At the r2SCAN+rVV10 level, Cs2PdAuBr6 in #139 shows a states at the Fermi level per eV per atom of its element (Pd 4d) of 0.56, a states at the Fermi level per eV per atom of its element (Au 5d) of 0.13 and a states at the Fermi level per eV per atom of its element (Br 4p) of 0.13.
At the r²SCAN level, MnRh4Ga3 in #166 shows a states at the Fermi level per eV per atom of its element (Mn 3d) of 0.16, a states at the Fermi level per eV per atom of its element (Rh 4d) of 0.20, a states at the Fermi level per eV per atom of its element (Ga 4s) of 0.012 and a states at the Fermi level per eV per atom of its element (Ga 4p) of 0.083.
At the r²SCAN level, AgPdSe4 in #13 shows a states at the Fermi level per eV per atom of its element (Ag 4d) of 0.37, a states at the Fermi level per eV per atom of its element (Pd 4d) of 0.54 and a states at the Fermi level per eV per atom of its element (Se 4p) of 0.77.
At the r²SCAN level, Sr7Al4Si9 in Fmm2 shows a states at the Fermi level per eV per atom of its element (Sr 4d) of 0.44, a states at the Fermi level per eV per atom of its element (Al 3p) of 0.18 and a states at the Fermi level per eV per atom of its element (Si 3p) of 0.20.
According to r²SCAN, Pr5Si3 in #140 has a states at the Fermi level per eV per atom of its element (Pr 5d) of 0.81 and a states at the Fermi level per eV per atom of its element (Si 3p) of 0.15.
According to r²SCAN, CaMg6Ag4 in P-6m2 has a states at the Fermi level per eV per atom of its element (Ca 3d) of 0.77 and a states at the Fermi level per eV per atom of its element (Ag 4d) of 0.027.
According to r²SCAN, Y5Si2Sb in #140 has a states at the Fermi level per eV per atom of its element (Y 4d) of 0.91, a states at the Fermi level per eV per atom of its element (Si 3p) of 0.22, a states at the Fermi level per eV per atom of its element (Sb 5s) of 0.009 and a states at the Fermi level per eV per atom of its element (Sb 5p) of 0.069.
At the r²SCAN level, Nb3Co5 in #65 shows a states at the Fermi level per eV per atom of its element (Nb 4d) of 0.58 and a states at the Fermi level per eV per atom of its element (Co 3d) of 0.35.
According to r²SCAN, Pd5AuP in #123 has a states at the Fermi level per eV per atom of its element (Pd 4d) of 0.34, a states at the Fermi level per eV per atom of its element (Au 5d) of 0.15 and a states at the Fermi level per eV per atom of its element (P 3p) of 0.36.
According to r²SCAN, ScFeGa5 in P4/mmm has a states at the Fermi level per eV per atom of its element (Sc 3d) of 0.37, a states at the Fermi level per eV per atom of its element (Fe 3d) of 0.53, a states at the Fermi level per eV per atom of its element (Ga 4s) of 0.024 and a states at the Fermi level per eV per atom of its element (Ga 4p) of 0.14.
At the r²SCAN level, Hf6BAs2 in P-62m shows a states at the Fermi level per eV per atom of its element (Hf 5d) of 0.32, a states at the Fermi level per eV per atom of its element (B 2p) of 0.029, a states at the Fermi level per eV per atom of its element (As 4s) of 0.002 and a states at the Fermi level per eV per atom of its element (As 4p) of 0.031.
At the r²SCAN level, Pd3AuSb in #15 shows a states at the Fermi level per eV per atom of its element (Pd 4d) of 0.36, a states at the Fermi level per eV per atom of its element (Au 5d) of 0.14, a states at the Fermi level per eV per atom of its element (Sb 5s) of 0.19 and a states at the Fermi level per eV per atom of its element (Sb 5p) of 0.46.